DFT results

Within r2SCAN, TiZnAl (space group Imma) is found to have an absolute value of eQV_zz/h at the zinc nucleus of 3.66 MHz, a frequency of the uppermost Zn NQR line of 1.04 MHz, an electric field gradient (EFG) V$_{zz}$ at aluminum nuclei of 0.88 ×10²¹ V/m², an asymmetry parameter of the electric field gradient at Al of 0.04, an absolute value of eQV_zz/h at the aluminum nucleus of 3.14 MHz and a frequency of the uppermost Al NQR line of 0.941 MHz. Within r2SCAN, tetragonal FeLaRhSi$_2$ (space group I$\bar{4}$m2) is found to have a nearest-neighbour bond length d(Fe–Si) of 2.38 angstrom, a nearest-neighbour bond length d(Rh–Si) of 2.38 angstrom and a nearest-neighbour bond length d(La–Si) of 3.21 angstrom. Within r2SCAN, V5WCr6 (space group Cmmm) is found to have an average V Bader charge of 0.52 e, an average W Bader charge of -0.81 e and an average Cr Bader charge of -0.30 e. cubic Au$_4$Ba$_3$Sr (space group Im$\bar{3}$m) was studied in r2SCAN, where its real part of the dielectric function at 633 nm equals -3.2 and its imaginary dielectric function ε$_2$(633 nm) equals 7.0. Within r2SCAN, orthorhombic AuLaSi$_3$Y (space group Fmmm) is found to have a ⟨V$_{Bader}$⟩(La) of 21.8 Å^3, a ⟨V$_{Bader}$⟩(Y) of 16.5 Å^3, a ⟨V$_{Bader}$⟩(Au) of 28.0 Å^3 and a ⟨V$_{Bader}$⟩(Si) of 20.3 Å^3. triclinic C$_{16}$H$_{13}$BrN$_4$O$_4$S (space group P$\bar{1}$) was studied in r²SCAN+rVV10, where its absolute value of eQV_zz/h at the bromine nucleus equals 555 MHz and its frequency of the uppermost Br NQR line equals 278 MHz. triclinic Ga$_2$O$_5$P (space group P$\bar{1}$) was studied in r2SCAN, where its ΔE$_{hull}$ equals 62 meV atom⁻¹, its cohesive energy E$_c$ equals 5.03 eV per atom and its theoretical density equals 4.88 g/cm^3. Within r2SCAN, tetragonal Mn$_2$MoNb$_3$ (space group P4/mmm) is found to have an absorption cross section per unit volume of a small sphere in water from 400 to 700 nm of 11 μm²/μm³ and an absorption cross section per unit volume of a small sphere in water from 700 to 1350 nm of 3.5 μm²/μm³. Cs2LiPuAt6 (space group Fm-3m) was studied in r²SCAN+rVV10, where its density of states at the Fermi level equals 1.02 per eV per atom. KNaZnH4 (space group P21/m) was studied in r2SCAN, where its effective electron mass at 11° to the c direction equals 0.55 m₀, its electron effective mass m$_e$* along the b direction equals 0.62 m₀ and its effective electron mass at 11° to the a* axis equals 1.1 m₀. Within r2SCAN, orthorhombic FeN$_4$Nb$_2$Sr (space group Cmcm) is found to have a maximum sphere-projected spin moment of 2.35 μB. Within r2SCAN, CaHfF6 (space group Fm-3m) is found to have a pressure coefficient of the band gap dE_g/dP of 38.1 meV/GPa, a theoretical derivative of the band gap with respect to ln V of -2.36 eV, a theoretical direct band gap deformation potential ∂E$_g$,dir/∂ln V of -2.36 eV and a hydrostatic bulk modulus of 62.1 GPa.